First-principles data

When WNb [Cmmm] (on the lattice of TaNb) is calculated with GGA-PBEsol, the density of states within about 0.2 eV of the Fermi level is 0.723 states/eV per atom, the mean Fermi velocity is 6.611 10⁵ m/s, the shear modulus (Hill average) is 60.03 GPa, the Young's modulus (Hill average) is 162.7 GPa, the Poisson's ratio (Hill average) is 0.355 and the longitudinal speed of sound in a polycrystal is 4.524 km/s. When LaVN2Br2 [Pmm2] is calculated with GGA-PBEsol (remark: doubtful), the density of states within about 0.2 eV of the Fermi level is 0.159 states/eV per atom. We ran GGA-PBEsol on Sn2GePb5 [P3m1] (+1.5% uniaxial strain along [0001]) and found that its volume is 37.2 Å³ per atom. When HfSnO4 [P-4m2] is calculated with PET-OMAD-S (machine-learned potential), the volume is 11.2 Å³ per atom. We ran GGA-PBEsol on AuYTe2 [P3m1] (remark: doubtful: the gap is so narrow that the bands may be crossed or inverted) and found that its calculated band gap is 0.12 eV. We ran r²SCAN on ordered AlP0.6As0.4 [R3m] and found that its calculated band gap is 1.64 eV. When YGa2AlN4 [P3m1] is calculated with GGA-PBEsol, the electron effective mass is 0.22 electron masses. When fluorite titanium dioxide is calculated with MACE-MPA-0+D3(BJ) (machine-learned potential), the shear modulus (Hill average) is 97.16 GPa, the Young's modulus (Hill average) is 258.7 GPa, the energy relative to the P3121 structure is 90.29 meV/atom and the Poisson's ratio (Hill average) is 0.331. Experiment gives TiO2 (phase not stated) a Young's modulus of 288 GPa (polycrystal, 298 K). Experiment gives TiO2 (rutile, P42/mnm) a shear modulus of 109.48 GPa (single crystal, 298 K, Hill average from single-crystal constants, Brillouin scattering) and a Poisson's ratio of 0.29 (isotropic polycrystalline average). We ran CHGNet 0.3.0 (machine-learned potential) on ordered Sn0.125Si0.375Ge0.5 [Amm2] and found that its lowest optical phonon at the zone centre (negative if imaginary) is 38.12 cm⁻¹. When Fe2CoBO5 [P-1] is calculated with PBE+U, the formation energy is -1.87 eV per atom. When MgCdZnO3 [Cm] (+1.5% shear strain between [010] and [001]) is calculated with PBEsol+U, the energy relative to the unstrained cell is 0.508 meV/atom and the shear stress is 0.851 GPa. When Y3Sc3InN7 [R3m] (+1.5% biaxial strain in the (0001) plane, other dimensions held) is calculated with GGA-PBE, the calculated smallest direct gap is 0.970 eV. When carbon dioxide [P6222] (at 6 GPa) is calculated with HSE, the calculated smallest direct gap is 8.790 eV. We ran vdW-DF-cx on rock-salt lanthanum arsenide (+3% biaxial strain in the (001) plane) and found that its calculated band gap is 0.00 eV. When Sc3InN4 [Pm-3m] (-1.6% biaxial strain in the (001) plane) is calculated with WC (remark: doubtful: the gap is so narrow that the bands may be inverted), the hole mass (harmonic mean over directions) is 0.517 m_e. We ran SevenNet-0 (machine-learned potential) on BaCaFeH6 [F-43m] and found that its lowest optical phonon at the zone centre (negative if imaginary) is -78.20 cm⁻¹. When AlYSc2O6 [R32] is calculated with GGA-PBE, the formation energy is -3.20 eV per atom. We ran SevenNet-0 (machine-learned potential) on Sb5GaN4As2 [P31m] and found that its formation energy is 0.35 eV per atom. When Cu2ZnGeTe4 [I-42m] (+3% uniaxial strain along [001]) is calculated with r²SCAN, the volume is 27.4 Å³ per atom. We ran LDA on Cd2PbSSe2 [I-4m2] (remark: doubtful) and found that its hole mass (harmonic mean over directions) is 1.045 m_e. We ran r²SCAN on K2MnS2 [Ibam] (on the lattice of Rb2MnS2) and found that its mean distance to the nearest neighbour is 2.825 Å and its mean distance from the K site to its 10 nearest neighbours is 3.564 Å. When a sheet of YNbN2Br2 is calculated with TPSS (remark: doubtful), the electron affinity is 5.82 eV. When Sc5Co2C7 [Cmmm] is calculated with GGA-PBE, the volume is 11.5 Å³ per atom. We ran GGA-PBE on TiNF [F-43m] (on the lattice of HfNF) and found that its calculated smallest direct gap is 1.972 eV.